Q: What does r²SCAN+rVV10 give for rhombohedral K₂LiSbBr₆ (space group R3̄, rhombohedral)?
A: The mean net atomic charge of K from Bader analysis is 0.87 e, the mean net atomic charge of Li from Bader analysis is 0.91 e, the mean net atomic charge of Sb from Bader analysis is 1.45 e and the mean net atomic charge of Br from Bader analysis is -0.68 e.

Task: estimate the DFT (r2SCAN) result for orthorhombic Zr₃NbN₃ (space group Cmcm, orthorhombic).
Answer: mean net atomic charge of Zr from Bader analysis 1.76 e, mean net atomic charge of Nb from Bader analysis 0.51 e and mean net atomic charge of N from Bader analysis -1.93 e